DFT results

LAK predicts that HfTi2Nb3C3N3 (Cm) (remark: doubtful: it includes the strain energy of another functional's geometry) has an energy of mixing from HfTi2Nb3N6 and HfTi2Nb3C6 in the C2/m structure of -75.91 meV/atom.